{"compound": "CaCu2As2", "space_group": "P-3m1", "system": "constrained to the CaMn2As2 lattice", "method": "HSE", "lowest q = 0 optical phonon frequency ν_opt (minus sign if imaginary) [1/cm]": 13.88}
{"compound": "LiMgHgAs", "space_group": "F-43m", "method": "PET-OMat-S (machine-learned potential)", "arithmetic mean of the Voigt and Reuss shear moduli [GPa]": 12.14, "Hill-averaged Young's modulus [GPa]": 33.59, "elastic stiffness constant C11 [GPa]": 91.67, "elastic stiffness constant C12 [GPa]": 26.20, "elastic stiffness constant C44 [GPa]": 5.31, "Poisson's ratio ν_H in the Hill approximation": 0.383}
{"compound": "Mg2Rh3In", "space_group": "Cmmm", "system": "[100] axis strained uniaxially by -2.25%", "method": "HSE12s", "average volume per atom [Å^3/atom]": 15.0}
{"compound": "Li6SbAs", "space_group": "P-6m2", "system": "superlattice with 1/1 periodicity", "method": "GGA-PBEsol", "E_form [eV atom⁻¹]": -0.66}
{"compound": "PdNi2AgSn2", "space_group": "Cmmm", "system": "+2.4% biaxial (100) strain at constant perpendicular cell length", "method": "HSE", "lowest q = 0 optical phonon frequency ν_opt (minus sign if imaginary) [1/cm]": 25.75}
{"compound": "ZnLa2VO6", "space_group": "R-3", "method": "PBEsol+DMFT", "largest paramagnetic-state d-shell local moment at long times [μB]": 0.970, "largest instantaneous d-shell magnetic moment [μB]": 1.524}
{"compound": "Ag2HgGeS3Te", "space_group": "Cm", "system": "+1.5% biaxial strain in the (001) plane", "method": "r²SCAN0", "remark": "doubtful", "computed direct band gap [eV]": 1.766}
{"compound": "AuPAs", "space_group": "P3m1", "method": "RPA@r²SCAN", "E_form [eV atom⁻¹]": 0.19}
{"compound": "L12 Ni3Fe", "space_group": "Pm-3m", "system": "-3% uniaxial strain along [110], other dimensions held", "method": "GGA-PBEsol", "remark": "without LO-TO splitting", "ω_max(Γ) [1/cm]": 321}
{"compound": "SnCSi3", "space_group": "Cm", "method": "r²SCAN", "average volume per atom [Å^3/atom]": 18.0}
{"compound": "Zr2InAl", "space_group": "I-4m2", "method": "GGA-PBEsol", "elastic stiffness constant C13 [GPa]": 49.30, "elastic stiffness constant C33 [GPa]": 183.0, "elastic stiffness constant C44 [GPa]": 42.32, "ħω_p (directional average) [eV]": 2.981, "Drude plasma frequency for light polarized in the basal plane [eV]": 2.555, "Drude plasma energy ħω_p along the c axis [eV]": 3.689}
{"compound": "IrSF", "space_group": "P3m1", "method": "r²SCAN+D3(BJ)", "E_form [eV atom⁻¹]": -1.01}
{"compound": "YScP2", "space_group": "R-3m", "method": "DFT-LDA", "E_form [eV atom⁻¹]": -1.64}
{"compound": "Ga3AlPAs3", "space_group": "Pmm2", "system": "(001) in-plane biaxial strain of +0.5%", "method": "GGA-PBEsol", "remark": "doubtful", "average ε_∞": 11.93, "long-wavelength refractive index n_∞ averaged over polarisation directions": 3.454}
{"compound": "In3GaP4", "space_group": "P3m1", "method": "GGA-PBEsol", "average volume per atom [Å^3/atom]": 24.1}
{"compound": "BaNiZnBr6", "space_group": "P312", "method": "WC", "remark": "doubtful", "directionally averaged hole effective mass (harmonic mean) [m0]": 1.992}
{"compound": "TlInBi2S4", "space_group": "R-3m", "system": "superlattice with 2/2 periodicity", "method": "HSE", "average volume per atom [Å^3/atom]": 26.9}
{"compound": "TiNb2Si2C5", "space_group": "P3m1", "method": "GGA-PBEsol", "average volume per atom [Å^3/atom]": 12.2}
{"compound": "In", "space_group": "I4/mmm", "method": "vdW-DF-C09", "ρ_0λ within the basal plane [10⁻¹⁶ Ω m²]": 7.489, "c-axis resistivity scaling figure of merit (ρ_0λ) [10⁻¹⁶ Ω m²]": 7.417}
{"compound": "Ag2BaSrSb2", "space_group": "P-4m2", "method": "GGA-PBEsol", "average volume per atom [Å^3/atom]": 31.8}
{"compound": "Mg2Rh6C", "space_group": "Fm-3m", "method": "r²SCAN", "electron-phonon coupling strength λ": 0.338, "electron mean free path at 300 K [nm]": 6.860}
{"compound": "Ba2SnOS3", "space_group": "Immm", "method": "r²SCAN+D3(BJ)", "remark": "doubtful", "average ε_∞": 5.710, "long-wavelength refractive index n_∞ averaged over polarisation directions": 2.390}
{"compound": "VTiSiC3", "space_group": "P3m1", "method": "MACE-MPA-0 (machine-learned potential)", "average volume per atom [Å^3/atom]": 11.6}
{"compound": "Ca2VO3", "space_group": "Immm", "system": "[010] axis strained uniaxially by -1.6%", "method": "HSE", "highest zone-center phonon frequency of the computed cell [1/cm]": 524.0, "maximum atom-resolved spin moment [μB]": 2.409, "strain energy [meV/atom]": 2.674, "uniaxial normal stress (compression negative) [GPa]": -4.468}